Calculated properties

Within RPBE//rev-vdW-DF2, (CH₃)₂NNH₂* dissociation into N(CH₃)₂* and NH₂* on Mo(110) with 1.7 preadsorbed C₆H₆ per nm² (1.75 nm² cell) (remark: any barrier to entering the layer is left out) is found to have a transition-state energy relative to the gas-phase reactant of 0.23 eV.
the decomposition of surface-bound CH₃CH₂OH to surface-bound CH₃CH₂O and H on Ir(111) with 2.9 coadsorbed CH₂CHCH₂ per nm² (1.03 nm² cell) was studied in optB88-vdW//rev-vdW-DF2 (remark: the same calculation in rev-vdW-DF2 missed its lab check on clean surfaces' barriers; any barrier to entering the layer is left out), where its transition-state energy relative to the gas-phase reactant equals 0.08 eV.
Within optB88-vdW//rev-vdW-DF2, the decomposition of adsorbed Rh(acac)3 to adsorbed Rh(acac)2 and adsorbed acetylacetonate on the rhodium (211) surface precovered with 11.2 boron atoms per square nanometer (1.78 nm² cell, acac: acetylacetonate) (remark: the same calculation in rev-vdW-DF2 missed its lab check on clean surfaces' barriers; DFT didn't follow the whole path) is found to have a transition-state energy relative to the gas-phase reactant of -1.51 eV.
the reaction (CH3)2NNH2* → N(CH3)2* + NH2* on Ru(0001) precovered with 1.3 hfac per nm² (1.59 nm² cell, hfac: hexafluoroacetylacetonate) was studied in optB88-vdW//rev-vdW-DF2 (remark: the same calculation in rev-vdW-DF2 missed its lab check on clean surfaces' barriers; any barrier to entering the layer is left out), where its transition-state energy relative to the gas-phase reactant equals -2.04 eV.